Computed values

Within HSE06 on r2SCAN geometries, a Ga atom (neighbours O at 1.83, 1.85, 1.85 and 1.94 Å; nearest metal Zn at 2.86 Å; 4.21 Å from the defect) at an O vacancy holding two H (charge +1; as H2; the missing O was bonded to 2 In and 1 Ga; nearest metals In at 2.1 Å, Ga at 2.3 Å, In at 3.0 Å, Ga at 3.7 Å and Ga at 3.8 Å) in amorphous-phase InGaZnO<sub>4</sub> (remark: a learned potential made the glass; it may ionize in a larger cell; this form is never the stable one in HSE06) is found to have a net s spin on the atom (in its PAW sphere) of 0.006 electrons, a net p spin on the atom (in its PAW sphere) of 0.003 electrons and a net d spin on the atom (in its PAW sphere) of 0.000 electrons.